HSE06 ΔSCF on r2SCAN geometries run on cadmium telluride (CdTe), v_Cd-H_i, charge -1, atom: Te with 1 H at 1.67 Å and 3 Cd at 2.91 Å, 1.7 Å from the defect (remark: such values missed their lab check, which had only other elements) finished: Te 3d core-level binding energy shift from the defect-free crystal = 0.69 eV